According to r²SCAN, copper niobium oxide (Cu3NbO4) (I-42m) has a mass per unit volume of 5.84 g/cm^3.